{"formula": "diamond cubic Si", "sg": "Fd-3m", "case": "S on Si's site next to interstitial F, charge 0, spin 1/2, about Cs symmetry, nucleus: S with 3 Si at 2.31 Å and 1 F at 2.47 Å, part of the defect, 2.31 Å from the atom with the most spin", "xc": "r2SCAN on HSE06 geometries", "remark": "probably depends on the cell's size; sensitive to the k-mesh", "quadrupole coupling eQVzz/h of ³³S [MHz]": 24.6, "net spin on the atom (in its Voronoi cell) [electrons]": 0.033}
{"formula": "titanium carbide", "sg": "Fm-3m", "case": "Cd diffusion by exchange with a vacancy, occupying the Ti lattice site, associated with a missing Ti atom", "xc": "DFT-r2SCAN", "remark": "not checked against measurements; a lower path may be missing; activation energies built on it missed their lab check", "migration barrier (in all three dimensions) [eV]": 4.76, "top of the highest hop in which the guest moves (above the lowest guest-vacancy pair) [eV]": 4.53}
{"formula": "AlSc", "sg": "Pm-3m", "case": "Li diffusion by exchange with a vacancy, Al-site species + V_Al pair, chemical-potential range cut off by elemental precipitation or spontaneous vacancies, stability against other compounds not imposed", "xc": "PBEsol on r2SCAN geometries", "remark": "the same calculation in r2SCAN missed its lab check; the whole cell distorts, so it may depend on the cell's size; an upper bound; diffusion in real samples may be far faster", "activation energy of diffusion with equilibrium vacancies (Sc-rich) [eV]": 3.38, "activation energy of diffusion with equilibrium vacancies (Al-rich) [eV]": 4.31}
{"formula": "MoO2(acac)2* → MoO(acac)2* + O* on Mo(321), Si precoverage 5.4 nm⁻²", "case": "1.67 nm² cell, acac: acetylacetonate", "xc": "rev-vdW-DF2", "Mo-O distance in the transition state (breaking bond) [Å]": 2.56, "magnitude of the transition state's imaginary frequency (rigid slab) [cm-1]": 36, "net Bader charge on the adsorbate in the transition state [e]": -1.61, "zero-point correction to the forward barrier [eV]": -0.02}